Computed values

According to r2SCAN0, Pb2TiSnO6 (space group Pmm2, #25) (biaxially strained by +0.5% in the (010) plane) has a calculated E_g^dir of 4.136 eV. According to r2SCAN+rVV10, SrScCuS3 (space group Cmcm) has a calculated E_g^dir of 1.342 eV. At the HSE06@PBE level, ZrPtS4 (space group C2/m) (-0.75% biaxial strain in the (100) plane) shows a calculated E_g^dir of 1.486 eV. According to DFT-r2SCAN, BaPbZr2O6 (space group Cmcm, #63) has a calculated E_g^dir of 3.708 eV. According to HSE03, ordered Hg0.5Zn0.5Se (space group P3m1, #156) has a calculated E_g^dir of 0.641 eV. At the HSEsol level, ScInN2 (space group P3m1) (-3% biaxial strain in the (0001) plane, other dimensions held) shows a calculated E_g^dir of 2.678 eV. According to HSE06@PBE, a 2D sheet of ordered HfS0.5Se1.5 (isotropic in-plane strain of +6%) has a calculated E_g^dir of 2.265 eV. At the rev-vdW-DF2 level, SnFCl (space group P4/nmm) shows a calculated E_g^dir of 2.796 eV.